short-circuited TiN(111)/Al$_{0.67}$Sc$_{0.33}$N(0001)/TiN(111) capacitor with a wurtzite film and Ti-terminated electrodes, 8 cation planes thick, ordered alloy with zigzag chains of the rarer cation, rock-salt TiN strained to fit the film, abrupt single-domain model, polarized from bottom to top, with one N vacancy in the layer of cation plane 5 from the bottom, one per 55 Å², neutral cell by RPBE on r2SCAN+rVV10 geometries (remark: not checked against measurements; the electrode is strained by up to 5.6%) -> vacancy formation energy (relative to N2 at 0 K, uncorrected) 3.84 eV
tetragonal BaTiO3 (P4mm), Pt on Ba's site by r2SCAN meta-GGA (remark: the perfect host is probably unstable at 0 K) -> distance from the Pt atom to its nearest neighbour, O (charge +6) 1.94 Å, displacement of the Pt atom from the lattice site (charge +6) 0.88 Å, distance from the Pt atom to its nearest neighbour, O (charge +5) 1.95 Å, displacement of the Pt atom from the lattice site (charge +5) 0.87 Å, distance from the Pt atom to its nearest neighbour, O (charge +1) 1.94 Å, displacement of the Pt atom from the lattice site (charge +1) 1.45 Å
α-cristobalite SiO2(101) with 4.9 single silanols per nm², C atom (in C6H17N3Zr; bonded to 2 H, N and Zr) of the adsorbed product of the step O-Zr(NMe2)3* + O → O-Zr(NMe2)2(NMeCH2)* + OH (earlier: Zr(NMe2)4 binds at O-H and loses NMe2 as HNMe2), coverage 0.61 per nm² by r2SCAN+rVV10 (remark: the product may have lower forms) -> shortest bond length C-H 1.08 Å, longest bond length C-H 1.09 Å, bond length C-N 1.37 Å, bond length C-Zr 2.55 Å, height above the adsorbate-free surface's top heavy atom 3.0 Å
ZrSiO4 (I41/amd), F on O's site next to P on Si's site, charge -1, spin 1/2, about C1 symmetry, nucleus: F with 2 Zr at 2.10 to 2.18 Å, 3 O at 2.32 to 2.40 Å and 1 P at 2.40 Å, part of the defect, 2.18 Å from the atom with the most spin by PBEsol on HSE06 geometries (remark: this charge is never the stable one) -> net spin on the atom (in its Voronoi cell) 0.051 electrons
Hf on Si's site near the interface of monoclinic HfO2(001) on amorphous SiO2, 1.6 Å into the amorphous SiO2 from interface 2, at a site bonded to 4 O by r2SCAN meta-GGA (remark: one site in one model; includes a wider rearrangement of the stack; not converged with the cell's size; the same calculation in HSE06 missed its lab check) -> effective correlation energy U (charge -1) 0.10 eV
*CH$_{3}$OH → *CH$_{3}$O + *H on PF$_{3}$*-precovered Rh(111), 3.0 PF$_{3}$* nm⁻², 1.01 nm² of surface per periodic cell by RPBE//rev-vdW-DF2 (remark: not checked against measurements) -> reaction energy (each species adsorbed separately) 0.11 eV
amorphous Al$_{2}$O$_{3}$/amorphous InGaZnO$_{4}$ heterostructure, O atom (bonded to 3 Ga at 1.88 to 1.98 Å; 2.3 Å from the defect's centre; 4.1 Å into the amorphous InGaZnO4 from the interface) at N on O's site with added H (charge +5; spin moment 1 μB; 3.7 Å into the amorphous InGaZnO4 from the interface) in a stack by HSE06 ΔSCF (remark: atoms' shifts narrowly missed their lab check; one small model of the interface; the mean of any spin-split line; includes a wider rearrangement of the stack; an unsure alignment; atoms move off their sites) -> core-level O 1s binding-energy shift (relative to the same atom without the defect) 1.22 eV
amorphous 1:4:1 indium-gallium-zinc oxide, O atom (bonded to 1 In and 2 Ga; 3.96 Å from the defect) at interstitial H (charge -1; as a hydroxyl; nearest metals Ga at 2.5 Å, Zn at 2.7 Å, In at 2.7 Å, Ga at 3.0 Å and In at 3.0 Å) by r2SCAN meta-GGA (remark: not checked against measurements; a learned potential made the glass; it may ionize in a larger cell; metals trap two of the electrons, and in HSE06 such forms are almost never as stable as charge +1; includes a lasting rearrangement of the glass; without the cell's charged background, about 0.2 eV higher per unit of positive charge; with the core hole its sign may differ) -> initial-state O 1s binding-energy shift (relative to its element's mean in the defect-free film) -0.26 eV, initial-state O 1s binding-energy shift (relative to the same atom without the defect) -0.07 eV
Al(C$_{2}$H$_{5}$)$_{2}$F adsorbed on Al-terminated D023-ZrAl$_{3}$(110) by rev-vdW-DF2 (remark: some starts fell apart, so it may be short-lived) -> Al-F bond length within the adsorbate 1.88 Å
W(110), with half a layer of O in threefold hollows (2×1), N atom (in H3N2; bonded to H and N, and to 2 W of the surface) of the adsorbed product of the step N2H4 → NHNH2* + H* (N2H4 dissociates at a bond to H), coverage 0.88 per nm² by r2SCAN ΔSCF on r2SCAN+rVV10 geometries (remark: its lab check passed, but had no case like this; the product may have lower forms) -> core-level N 1s binding energy (from the Fermi level, calibrated to one measured line) 399.50 eV
wurtzite BeO (P63mc), B on Be's site next to B on Be's site, charge 0, C1 symmetry, local vibrational mode: the 2nd highest of 2, shared by the defect's B and B by PBEsol at r2SCAN's lattice (remark: its lab check passed, but had no case like this; may lie within the host's longitudinal optical band) -> harmonic wavenumber 1070 cm-1
amorphous 1:3:2 indium-gallium-zinc oxide, O atom (bonded to 3 Ga at 1.83 to 1.92 Å), quenched, defect-free, sample ID 8 by LAK on r2SCAN geometries (remark: such values missed their lab check; a learned potential made the glass) -> quadrupole coupling C_Q of ¹⁷O 6.27 MHz